Q: What does B2GP-PLYP-D3(BJ)//ωB97X-D3(BJ) give for the gas-phase dissociative electron attachment e⁻ + CuCp(thf) → Cu(thf) + Cp⁻ (thf: tetrahydrofuran) (remark: not checked against measurements)?
A: The 0 K thermochemical threshold energy is 1.39 eV.